First-principles data

When MgGeTi2O6 (R3) is calculated with DFT-PBEsol, the static dielectric constant is 88.

When ScCuO2 (C2/m) is calculated with DFT-PBEsol, the static dielectric constant is 14.

When CsCl-type CsBr (Pm-3m) is calculated with DFT-PBE, the static dielectric constant is 9. As measured, it has a static permittivity of 6.51 (CsCl type).

When In2GaAl3P6 (Cm) is calculated with DFT-PBE, the static dielectric constant is 12.

We ran DFT-PBEsol on As3N5 (Imm2) and found that its static dielectric constant is 14.

We ran DFT-PBEsol on rock-salt AgBr (Fm-3m) and found that its static dielectric constant is 14. Measurements on AgBr (Fm-3m) find a static permittivity of 12.2 (293 K).

When ordered BeZn0.5Cd0.5Se1.5Te0.5 (Pmm2) is calculated with DFT-PBE (remark: doubtful), the static dielectric constant is 11.

When CsKPdBr4 (Pmmm) is calculated with DFT-r2SCAN, the static dielectric constant is 5.

We ran DFT-PBEsol on InGaScAlO6 (Cm) and found that its static dielectric constant is 11.

We ran DFT-PBE on CdInGaSe4 (I-4) (remark: doubtful) and found that its static dielectric constant is 11.

When ordered Ge2Sn0.5Si0.5N4 (R3m) is calculated with DFT-PBE, the static dielectric constant is 18.

When MgTa2O6 (Amm2) is calculated with DFT-PBEsol, the static dielectric constant is 6. As measured, MgTa2O6 (P42/mnm) has a static permittivity of 28 (ceramic, 298 K).